Computed values

With rev-vdW-DF2//r2SCAN+rVV10, we obtain for the reaction O(surface) + H2S(g) → S(surface) + H2O(g) on initially bare rutile GeO2(110), after replacing 5.6 O per nm² by S (1.07 nm² cell) (remark: not checked against measurements; a rebuilt layer, which a real surface needn't reach; sensitive to the slab's thickness) a mean ΔE_rxn from zero up to this coverage of -0.03 eV and a mean energy change of the reaction on going from 3.7 nm⁻² to this coverage of -0.24 eV.

Calculations on the reaction O(surface) + Cl2(g) → 2 Cl(surface) + 1/2 O2(g) on Cu2O(111), starting from the clean surface, with 0.8 O per nm² each exchanged for 2 Cl (1.24 nm² cell) with HSE06//r2SCAN+rVV10 (remark: not checked against measurements; a rebuilt layer, which a real surface needn't reach) yield a mean ΔE_rxn from zero up to this coverage of -1.75 eV.

With rev-vdW-DF2//r2SCAN+rVV10, we obtain for the reaction O(surface) + F2(g) → 2 F(surface) + 1/2 O2(g) on fluorinated m-ZrO2(001) (7.5 bridging F nm⁻²) after exchange of 5.6 O nm⁻² for 2 F apiece (1.07 nm² cell) (remark: not checked against measurements) a mean ΔE_rxn from zero up to this coverage of -4.31 eV.

Calculations on the reaction H(surface) + 1/2 Cl2(g) → Cl(surface) + 1/2 H2(g) on 4H-SiC(000-1), with one H on each top C atom, after replacing 9.2 H per nm² by Cl (0.98 nm² cell) with RPBE//r2SCAN+rVV10 (remark: r2SCAN+rVV10 missed its lab check on metals; a rebuilt layer, which a real surface needn't reach; on the hexagonally stacked one of this polytype's two terraces) yield a mean ΔE_rxn from zero up to this coverage of 0.41 eV.